Computed values

Formula & Symmetry & Functional & Extinction ratio of the wire-grid polarizer at 365 nm [dB] & Wire grid polariser transmission at 365 nm [%] \\
\hline
ScV$_{2}$O$_{4}$ & I4$_{1}$/amd & Meep, on r2SCAN+U & 5.2 & 84 \\